* bare Cu(111) versus amorphous Al2O3 with 7.2 F per nm², initial uptake of methoxo(methyl)bis(methylcyclopentadienyl)hafnium with no inhibitor, precursor at 10 Pa: transition-state theory on rev-vdW-DF2//r2SCAN+rVV10 (no better than guessing on published processes) (remark: this method missed its lab check on sticking probabilities; first steps on ideal surfaces, not a film's selectivity; one patch of a glass that a learned potential made; the limits are for a further step that takes 1 s or no time; the slab has a lower form; this approach missed its lab check on selectivity; uptake on Cu(111) may be too high; uptake on fluorinated Al2O3 is rough) lower limit of the log₁₀ uptake-rate ratio, Cu(111) to fluorinated Al2O3, at 150 °C -11.7, lower limit of the log₁₀ uptake-rate ratio, Cu(111) to fluorinated Al2O3, at 250 °C -10.9, lower limit of the log₁₀ uptake-rate ratio, Cu(111) to fluorinated Al2O3, at 350 °C -7.0, upper limit of log₁₀ of R(Cu(111))/R(F-passivated Al2O3) at T = 150 °C -3.4, upper limit of log₁₀ of R(Cu(111))/R(F-passivated Al2O3) at T = 250 °C 5.9, upper limit of log₁₀ of R(Cu(111))/R(F-passivated Al2O3) at T = 350 °C 7.1